Computed values

According to vdW-DF3-opt1, a (11-20)-oriented surface of TaGe2 [P6_222, no. 180] (6.6-Å-thick slab) (remark: doubtful: it includes the strain energy of another functional's geometry) has a surface energy σ of 1.74 J m-2. According to DFT (PBEsol), a neutral chromium-site vacancy in Au3Cr [I4/mmm, no. 139] (supercell of 32 atoms) has a DOS within ~0.4 eV of E_F of 0.370 states/eV per atom, a spin polarization near the Fermi level of 0.87 %, a net magnetic moment of the simulation cell (spin only) of 4.3 μ_B and a maximum site-projected spin moment of 3.644 μ_B. According to PET-OMat-S (machine-learned potential), Pb3S2Se [Immm, no. 71] has a mean atomic volume of 28.1 A^3/atom. At the r2SCAN meta-GGA level, a (11-20)-oriented surface of Tl2YNaCl6 [R-3, no. 148] (11.3-Å-thick slab) shows a surface energy σ of 0.29 J m-2. At the HSE06+D3(BJ) level, SnZrS3Se [P3m1, no. 156] shows a calculated max. energy gap near E_F of 1.238 eV and a calculated energy separation between the highest filled and lowest empty states of 1.238 eV. At the HSE06 hybrid DFT level, Ni substituting for Fe in FeB [Cmcm] (1 in 12) (remark: doubtful) shows an energy of substitution of 0.05 eV. According to r2SCAN meta-GGA, a neutral silver-site vacancy in SnAuAg [F-43m, no. 216] (supercell of 24 atoms) has a DOS within ~0.4 eV of E_F of 0.388 states/eV per atom. According to HSE06 hybrid DFT, a neutral arsenic-site vacancy (site 5 of 6) in Al7As6Sb [R3m, no. 160] (relative to the pure elements, supercell of 42 atoms) (remark: doubtful: it includes the strain energy of another functional's geometry) has an energy of formation of 4.71 eV.